Simulation summary

compound & symmetry & case & theory & density of states within about 0.4 eV of the Fermi level [states/eV per atom] \\
\hline
Nb5Ge3 & I4/mcm & at 15 GPa & DFT (PBEsol) & 0.422 \\
TaW2Mo5 & P4/mmm & - & hybrid DFT (HSE06) & 0.367 \\
Pb3MgHg2Te6 & Cmmm & - & vdW-DF3-opt1 & 0.324 \\
Ba3Au2Zn2P4 & P-3m1 & at 6 GPa & DFT (LDA) & 0.162 \\
MgNi2Te3 & P6322 & -0.8% biaxial strain in the (0001) plane & WC & 0.641 \\
Y2Ag2MgGa2 & P-1 & P-1 order & HSE03+SOC & 0.471 \\
Sr3Ru2Se7 & I4/mmm & - & GAM & 0.695 \\
MoTi5ZrN7 & R3m & - & DFT (r2SCAN) & 0.419 \\